- orthorhombic Ba3Hf2S7 [Cmmm]: r2SCAN+SOC valence spin splitting 0.00 meV, valence spin splitting coefficient α 0.00 eV Å, conduction spin splitting 0.00 meV, conduction spin splitting coefficient α 0.00 eV Å
- tetragonal Ba2AuScO4 [P4/mmm]: r2SCAN+SOC valence spin splitting 0.00 meV, valence spin splitting coefficient α 0.00 eV Å, conduction spin splitting 0.00 meV, conduction spin splitting coefficient α 0.00 eV Å
- triclinic C14H32MgN10O16 [P-1]: r2SCAN+SOC valence spin splitting 0.00 meV, valence spin splitting coefficient α 0.00 eV Å, conduction spin splitting 0.00 meV, conduction spin splitting coefficient α 0.00 eV Å
- tetragonal Ba3Y2O5Br2 [I4/mmm]: r2SCAN+SOC valence spin splitting 0.00 meV, valence spin splitting coefficient α 0.00 eV Å, conduction spin splitting 0.00 meV, conduction spin splitting coefficient α 0.00 eV Å